DFT results

Compound & Space group & Method & E$_{form}$ of the lowest-energy stoichiometric antisite pair [eV] \\
\hline
SnBeAg$_{2}$S$_{4}$ & I$\bar{4}$2m & r2SCAN+rVV10 & 0.82 \\
Ga$_{2}$Co & P4/mmm & r2SCAN & 2.33 \\
AlZnRh$_{2}$ & P4/mmm & r2SCAN & 0.13 \\
Fe$_{15}$Mn$_{2}$Sm$_{2}$ & R$\bar{3}$m & r2SCAN & -0.02 \\